According to HSE06, the S-vacancy pair (S_C–V_Si) in 4H-CSi in P6_3mc (in its lowest form at each charge) (remark: not checked against measurements) has a ΔV_rel (q = -1, E_F = E_V) of 7.8 Å^3, a relaxation volume in charge state -1 with the Fermi level at the conduction band minimum of 7.5 Å^3, a change in formation energy per unit tensile biaxial strain in the (001) plane for charge state -1 with the Fermi level at the valence band maximum of -136 meV/%, a dE_f/dε for uniaxial stress ∥ [100] (ε > 0 in tension, q = -1, E_F = E_VBM, min. over orientations) of -69 meV/% and a maximum strain derivative of the defect formation energy over orientations, uniaxial tension along [100], charge state -1, Fermi level at the VBM of -34 meV/%.
According to r²SCAN, a Ga atom (neighbours O at 1.81, 1.83, 1.90 and 1.99 Å; nearest metal Zn at 2.73 Å; 4.68 Å from the defect) at an O vacancy (charge +1; the missing O was bonded to 2 Ga and 1 Zn; nearest metals Ga at 1.8 Å, Zn at 1.9 Å, Ga at 2.2 Å, Ga at 2.7 Å and Zn at 3.3 Å) in amorphous Ga-Zn-O with Ga:Zn = 2:1 (remark: not checked against measurements; a learned potential made the glass; this method's Ga and In couplings were 30 to 70% too small in two measured radicals; the isotropic part lacks core polarization; this form is never the stable one in HSE06) has an isotropic hyperfine coupling a_iso of gallium-69 of 57.5 MHz, a smallest-magnitude principal value of the ⁶⁹Ga hyperfine tensor of 55.3 MHz, an intermediate-magnitude principal value of the ⁶⁹Ga hyperfine tensor of 55.5 MHz and a largest-magnitude principal value of the ⁶⁹Ga hyperfine tensor of 61.7 MHz.
At the r²SCAN+rVV10 level, the band of the In-Cl stretch of Cl bonded to In (one mode per cell) at the reacting site after the step HfCl4 → HfCl3* + Cl* on bare InAs(110) (1.6 nm² cell) (remark: the product may have lower forms) shows an average length of the stretching bonds of 2.389 Å.
At the HSE06 level, an O atom (bonded to 3 Si at 1.74 to 1.78 Å; 4.4 Å from the defect's centre; 1.5 Å into the amorphous SiO2 from the SiO2/HfO2 interface nearest the channel's upper face) at an O vacancy (charge +2; 0.1 Å into the amorphous HfO2 from the SiO2/HfO2 interface nearest the channel's upper face) in a stack of (001) silicon with HfO2 over an interlayer of SiO2 (remark: one small model of the interface; includes a wider rearrangement of the stack; atoms move off their sites) shows an IAO atomic charge of oxygen in the electronic ground state of -0.85 e.
According to r²SCAN+rVV10, HfS2 in P-3m1 (1T polytype, in tension along [0001], other stresses relaxed) (remark: this method missed its lab check) has a theoretical tensile strength, taken at the first true-stress peak of 1.49 GPa and a ratio of theoretical strength to Young's modulus (σ_th/E) of 0.041.
According to r²SCAN, Nb migration in bulk Rh (remark: this method missed its lab check) has an E(substitutional Nb) − E(most stable Nb state there) of 0.00 eV and a relative stability of the Nb_Rh–V_Rh pair (energy above the most stable Nb state there) of 1.70 eV.
According to r²SCAN+rVV10, the reaction N-H* + N-Ga(NH2)2* → (N)2Ga(NH2)* + NH3 (condensation; following N-H* + GaMe3 → N-GaMe2* + CH4 and then N-GaMe2* + NH3 → N-GaMe(NH2)* + CH4 and then N-GaMe(NH2)* + NH3 → N-Ga(NH2)2* + CH4; the grafted Ga is bonded to one N and one NH2 of the surface) on AlN(10-10), with one NH2 on each top Al and one H on each top N (0.93 nm² cell) (remark: not checked against measurements) has a forward activation energy of 0.84 eV, an energy barrier of the reverse surface reaction, from adsorbed products of 0.39 eV and an overall energy barrier including desorption (largest rise from any state to a later one) of 1.98 eV.
According to PBE0-D3(BJ) on r²SCAN+rVV10 geometries, the reaction La-O + H2O → La-OH + H-O of one molecule with one La-O bond in amorphous La2O3 (at one 2.35 Å bond picked as typical, with the attacked La bonded to 6 O, and the leaving O to 4 La at angles of 92°, 100° and 159° to the bond) (remark: a learned potential made the glass; the molecule splits at another bond first; the attacked bond doesn't fully break) has a calculated zone-center band gap of the reacted supercell of 5.66 eV.
At the transition-state theory on RPBE//r²SCAN+rVV10 level, the reaction O-CrO2Cl* + H2O → O-CrO2(OH)* + HCl (co-reactant's ligand exchange; following O-H* + CrO2Cl2 → O-CrO2Cl* + HCl; the grafted Cr is bonded to one O of the surface) on α-cristobalite SiO2(101) terminated by 4.9 non-geminal single silanol groups per nm² (1.63 nm² cell) (remark: r2SCAN+rVV10 missed its lab check on barriers; this method's largest rise lies between other states) shows a log10 of the rate in s⁻¹ per unoccupied site for gas-phase reactant at 1 Torr crossing the barrier at 100 °C of -6.6, a log10 of the rate in s⁻¹ per unoccupied site for gas-phase reactant at 1 Torr crossing the barrier at 200 °C of -4.7, a log10 of the rate in s⁻¹ per unoccupied site for gas-phase reactant at 1 Torr crossing the barrier at 300 °C of -3.4, a log10 of the rate in s⁻¹ per unoccupied site for gas-phase reactant at 1 Torr crossing the barrier at 400 °C of -2.4, a log10 of the rate coefficient in s⁻¹ for crossing the barrier out of the adsorbed state at 100 °C of 0.5 and a log10 of the rate coefficient in s⁻¹ for crossing the barrier out of the adsorbed state at 200 °C of 3.2.
According to r²SCAN, Pca2₁ ZrO2 with 12.5% Ti on the cation sites ((111) film at +2% biaxial strain, one quasi-random Zr28Ti4O64 cell, lowest unconstrained path found for polarization reversal in 32 formula units) (remark: not checked against measurements; the polar phase is strongly distorted) has a ferroelectric switching energy barrier of 2.8 meV per formula unit.
According to r²SCAN, an O atom (bonded to 2 In and 2 Ga; 2.86 Å from the defect) (the lower in coupling of 2 such) at an O vacancy with one H 3.5 Å away (charge -1; as H on metal; the missing O was bonded to 3 In and 1 Zn; the metals nearest to the vacant site are Zn at 1.5 Å, Zn at 1.7 Å, Zn at 1.8 Å, Zn at 2.4 Å and Zn at 3.2 Å) in a-InGaZnO4 (remark: such values missed their lab check; a learned potential made the glass; metals trap two of the electrons, and in HSE06 such forms are almost never as stable as charge +1; includes a lasting rearrangement of the glass) has a ¹⁷O quadrupolar coupling constant C_Q of -3.08 MHz and an electric-field-gradient (EFG) asymmetry η of 0.84.
At the detailed balance with unit sticking on r²SCAN+rVV10//rev-vdW-DF2 level, CH3CH(CH3)NH2 surface species on a NiAl(100) slab with aluminum termination (remark: the same calculation in rev-vdW-DF2 missed its lab check on binding energies) shows a log10 k_des(200 °C) in s⁻¹ of 0.6, a log10 k_des(300 °C) in s⁻¹ of 3.4 and a log10 k_des(400 °C) in s⁻¹ of 5.3.
According to r²SCAN on HSE06 geometries, the La-vacancy pair (La_Zr–V_O) in O4SiZr in I4_1/amd (charge 0, spin 1/2, about Cs symmetry, nucleus: O with 1 Si at 1.61 Å and 2 Zr at 2.22 to 2.26 Å, 1.61 Å from the atom with the most spin) (remark: this charge is never the stable one; in a test radical the isotropic part was over 25% off the all-electron value) has an isotropic hyperfine interaction with the oxygen-17 nucleus of -58.0 MHz and an axial component of the ¹⁷O hyperfine tensor, (A∥ − A_iso)/2 of -14.4 MHz.
According to LAK on r²SCAN geometries, an O atom (bonded to 3 In and 1 Ga at 2.00 to 2.29 Å) in amorphous In-Ga-O with In:Ga = 2:1 (defect-free, quenched sample 7) (remark: such values missed their lab check; a learned potential made the glass; the sign means little, as η is near 1) has a ¹⁷O quadrupolar coupling constant C_Q of -1.95 MHz.
At the PBEsol level, wurtzite Al0.75Sc0.25N with Mg on 8.33% of the cation sites and Ti on 8.33% of the cation sites (stress-free, one quasi-random Al28Sc12Ti4Mg4N48 cell, lowest unconstrained path found for polarization reversal in 48 formula units) (remark: not checked against measurements) shows a ferroelectric switching energy barrier of 25.4 meV per formula unit.
According to CCSD(T)//ωB97X-D3(BJ), the ligand-exchange pathway from ZrF4 + SiH2Cl2 to ZrHF3 + SiHCl2F in the gas phase (remark: not checked against measurements; its basis overbinds saddles with such heavy atoms, so the barrier is probably too low) has an enthalpy change at 298 K from the separated reactants to the singlet activated complex of step 2 of 2 of 63.1 kJ/mol.
According to r²SCAN+rVV10 + transition-state theory with a kT/h prefactor, a Si3≡Si• dangling bond near the HfO2/Si(001) interface (0.6 Å into the Si from interface 1, the upper (001) face of Si against HfO2, total charge 0, reaction: Si-H + H2O → Si-OH + H2) (remark: one path at one site in one model; not checked against measurements) has a lg(k_f/s⁻¹), ZPE-corrected, at 125 °C of -7.1, a lg(k_f/s⁻¹), ZPE-corrected, at 400 °C of 1.3, a log10(k_rev/s⁻¹) with zero-point energy correction at 125 °C of -6.4 and a log10(k_rev/s⁻¹) with zero-point energy correction at 400 °C of 1.7.
At the r²SCAN+rVV10 level, the ligand transfer O* + PCl3 → O-PCl2* + Cl*, which hands Cl to a top Mg atom (originally bonded to 5 O) on clean MgO(100) (1.41 nm² cell) (remark: the saddle covers only a later part of the step; the saddle may be that of another motion) shows a ΔZPE of activation from the adsorbed state of 0.01 eV and a ΔZPE of the transition state relative to the separated reactants of 0.03 eV.
According to r²SCAN, K on Ti's site in amorphous TiB2 (mean over sites) (remark: not checked against measurements; a learned potential made the glass; sites were chosen for an easy hop of the host's atom) has an E_m (hop into adjacent Ti vacancy) of 0.71 eV.
At the rev-vdW-DF2 level, Ru(dmpd)2* → Ru(CH3C(CH)CHC(CH2)CH3)(dmpd)* + H* on Ru(0001) with 3.8 NH nm⁻² preadsorbed (1.59 nm² cell, dmpd: 2,4-dimethylpentadienyl) shows a magnitude of the imaginary frequency at the transition state in the rigid-slab approximation of 766 cm⁻¹, a net Bader charge of the adsorbate at the transition state of -0.34 e and a ZPVE correction to the forward barrier height of -0.17 eV.
According to ωB97M-V/SMD//B3LYP-D4, V-O bond breaking by acid hydrolysis (H3O⁺, aqueous) in the VO(OH)2-OVO(OH)2 cluster model of V2O5 (3 further explicit waters, etchant at 1 mol/L, hydrolysis) (remark: this method missed its lab check; the metal has fewer neighbors than in many solids, so may react far more easily than its film; the metal may hold too few waters; ωB97M-V's barriers on metals are below measured ones; forms with a further bridge, which can be much lower, were left out) has a log10 of the Eyring rate constant per bond (s⁻¹) at 25 °C and 1 M etchant of 1.2.
According to PBEsol ΔSCF on r²SCAN+rVV10 geometries, an O atom (in HO3Ru; bonded to Ru) of reacted RuO4 (split into GeHO3Ru (with GeH from the slab, on Ge) and O (on Ge)) on Ge(100)-(2×1), with one H on each dimer atom (coverage 0.78 per nm²) (remark: its lab check passed, but had no case like this; other products may be lower; less sure, as electrons probably drifted into a level that the hole pulls down) has a binding energy E_b of the oxygen 1s level with respect to the vacuum level of the surface without adsorbates (calibrated to one measured line) of 535.24 eV.
At the r²SCAN level, a Ga atom (bonded to 4 O; 3.80 Å from the defect) at an O vacancy (charge 0; the missing O was bonded to 1 In, 1 Ga and 1 Zn; nearest metals Zn at 1.6 Å, Ga at 1.6 Å, In at 2.2 Å, Ga at 3.2 Å and Ga at 3.7 Å) in amorphous In-Ga-Zn oxide (In:Ga:Zn = 3:2:1) (remark: not checked against measurements; a learned potential made the glass; with the core hole its sign may differ) shows an initial-state Ga 1s core-level binding energy shift relative to the Ga average in the defect-free film of 0.22 eV and an initial-state ΔBE(Ga 1s) vs. the same atom without the defect of 0.05 eV.
At the DD-PBE0 on HSE06 geometries level, Rh on Al's site in α-Al2O3 in R-3c (charge -2, spin 1, about C3 symmetry, nucleus: Al with 6 O at 1.91 to 1.93 Å, 2.66 Å from the atom with the most spin) shows an e²qQ/h of ²⁷Al of 1.70 MHz and a net unpaired spin inside the atomic Voronoi polyhedron of -0.004 electrons.
At the PBEsol on HSE06 geometries level, a Nb dopant on a Si site in beta-N4Si3 (charge -1, spin 1, about Cs symmetry, nucleus: Si with 4 N at 1.69 to 1.75 Å, 3.34 Å from the atom with the most spin, mean of 2 alike) shows a net unpaired spin inside the atomic Voronoi polyhedron of 0.011 electrons.
At the r²SCAN level, AlN:Li,Si (8.33 and 16.7 cat%, respectively), layered hexagonal structure with the layers fixed flat (stress-free, one quasi-random Al36Si8Li4N48 cell) (remark: not checked against measurements) shows an energy above the wurtzite phase of 268.1 meV per formula unit.
According to PBE0-D3(BJ)//ωB97X-D3(BJ), the gas-phase protolysis SiCl(CH3)(OCH3)2 + CH3OH → SiCl(OCH3)3 + CH4 has a molar reaction enthalpy Δ_rH at T = 298 K of -102.9 kJ/mol.
According to HSE06 ΔSCF, an O atom (bonded to 1 O at 1.45 Å and 2 Zn at 1.99 to 2.04 Å; bonded to the added O; 2.5 Å into the amorphous InGaZnO4 from the interface) at interstitial O (charge 0; 1.7 Å into the amorphous InGaZnO4 from the interface) in a stack of amorphous SiO2 on amorphous InGaZnO4 (remark: atoms' shifts narrowly missed their lab check; one small model of the interface) has an O 1s core-level shift with respect to the mean binding energy in the interior of a-InGaZnO4 without the defect of 1.79 eV.
According to ωB97M-V/C-PCM//B3LYP-D4, Si-O bond breaking by acid hydrolysis (H3O⁺, aqueous) in the Si(OH)2F-OSi(OH)3 cluster model of SiO2 (6 further explicit waters, etchant at 1 mol/L, associative path) (remark: this method missed its lab check; probably too high, as the hydronium must stay beside the bond) has a ΔG‡ at 25 °C (maximum rise in G from the reactants or any prior minimum) of 72.0 kJ/mol and a log10 of the Eyring rate constant per bond (s⁻¹) at 25 °C and 1 M etchant of 0.2.
According to HSE06 on r²SCAN geometries, a Zn atom (bonded to 5 O; 2.69 Å from the defect) at interstitial H (charge -1; as H on metal; nearest metals Zn at 1.7 Å, Zn at 1.7 Å, Zn at 2.6 Å, Zn at 2.7 Å and Zn at 2.9 Å) in amorphous In-Zn-O with In:Zn = 1:2 (remark: such values missed their lab check; a learned potential made the glass; usually not the lowest form at this charge; includes a lasting rearrangement of the glass) has a ⁶⁷Zn quadrupolar coupling constant C_Q of -27.4 MHz.
At the DD-RSH-CAM level, a Pd dopant on a Zn site in O4SnZn2 in P4_122 (on the 4a site with 6 O neighbours at a mean 2.13 Å) shows an upper limit of the stable charge-state range of 2 e and a q_min (lowest stable charge state) of 0.00 e.
According to ωB97M-V//PBE0-D3(BJ), the gas-phase reaction Ca(dmap)2 + H2O → Ca(OH)(dmap) + Hdmap (dmap: 1-dimethylamino-2-propoxo) (remark: not checked against measurements) has a free energy change ΔG for the reaction at 500 K, 1 bar of 21 kJ/mol and a free energy change ΔG for the reaction at 700 K, 1 bar of 10 kJ/mol.